DFT results

SiCl4/AlN(10-10) adsorption system with a bare substrate, coverage 1.08 per nm², reacted: split into SiCl3 (on Al and N) and Cl (on Al), 1 Si-Cl bond opened / ωB97M-V//r²SCAN+rVV10 (remark: not checked against measurements; other products may be lower) / E_ads for reactive adsorption from the gas phase (negative if exothermic): -3.74 eV
AlMe2(OiPr) adsorbed on dried amorphous SiO2, with strained, exposed Si and 1.4 free OH per nm², coverage 0.69 per nm², reacted: its Al on 1 O, its O on 1 Si, inserted into a surface bond, and in the surface 1 Si-O bond opened / r²SCAN+rVV10 (remark: this method missed its lab check; one small patch, and a learned potential made the glass; counts from the monomer, though the vapour can be largely dimers; the surface is metastable, as it has a lower form; other products may be lower) / E_ads for reactive adsorption from the gas phase (negative if exothermic): -3.65 eV
Br2 on the bare p(2×2)-reconstructed Si(100) surface with buckled dimers, coverage 0.85 per nm², reacted: split into 2 × Br (on Si), 1 Br-Br bond opened / ωB97M-V//r²SCAN+rVV10 (remark: the same calculation in r2SCAN+rVV10 missed its lab check) / E_ads for reactive adsorption from the gas phase (negative if exothermic): -5.03 eV
ZrCl4/fluorinated w-ZnO(10-10) (11.9 F nm⁻²), coverage 0.75 per nm², reacted: split into ZrF2Cl3 (with F2 from the surface, on O and Zn) and Cl (on Zn), 1 Zr-Cl bond opened / RPBE-D3//r²SCAN+rVV10 (remark: not checked against measurements; the surface is metastable, as it has a lower form; other products may be lower) / E_ads for reactive adsorption from the gas phase (negative if exothermic): -1.47 eV